Simulation summary

F3 H3 Mo1 (R3m, No. 160)
functional: DD-RSH-CAM
calculated bandgap energy: 5.68 eV

cubic perovskite BaNbO3 (Pm-3m, No. 221), (111) in-plane biaxial strain of +1%, no out-of-plane cell relaxation
functional: rSCAN
calculated bandgap energy: 0.00 eV

Cu2 Se2 Te1 Ti1 (Imm2, No. 44), fixed Cu2SnSe2Te cell
functional: r2SCAN+rVV10
calculated bandgap energy: 0.44 eV

P1 Pb1 Pt5 (P4/mmm, No. 123), biaxially strained by +2.4% in the (110) plane
functional: HSE06
calculated bandgap energy: 0.00 eV

Ag1 Ba1 Ga1 Mg1 (R3m, No. 160), +2.4% uniaxial strain parallel to [0001]
functional: LAK
calculated bandgap energy: 0.00 eV

Mg1 O4 Sc2 (Cmce, No. 64), fixed MgLu2O4 cell
functional: r2SCAN
calculated bandgap energy: 3.68 eV

As2 Ca2 Cl2 O1 Ti2 (I4/mmm, No. 139), biaxially strained by -0.75% in the (001) plane
functional: HSE06
calculated bandgap energy: 0.00 eV

Ni1 Pd1 Pt1 Si2 (Pmc2_1, No. 26)
functional: HSE06
calculated bandgap energy: 0.00 eV